1. Ga₂Rh₂ScLa (space group P3̄m1, no. 164): r2SCAN average QTAIM charge of La 1.51 e, average QTAIM charge of Sc 1.55 e, average QTAIM charge of Rh -1.26 e, average QTAIM charge of Ga -0.27 e